DFT results

With hybrid DFT (HSE06), we obtain for monoclinic CsLa8Zn4Ge3AsO9 (P2_1/m) a theoretical bandgap energy of 0.41 eV.